Calculated properties

[ωB97X-D3(BJ)] CrO₂Cl₂ + Zn(C₂H₅)₂ → CrO₂(C₂H₅)Cl + Zn(C₂H₅)Cl ligand-exchange transition state in the gas phase, on the singlet surface: imaginary frequency magnitude = 166 cm^-1, internuclear distance R(Cr–Zn) of the additional bond between the two reactant fragments = 2.82 Å, Mayer bond index of the additional Cr–Zn bond joining the two reactants = 0.18, Hirshfeld partial charge summed over the first reactant's atoms = -0.08 e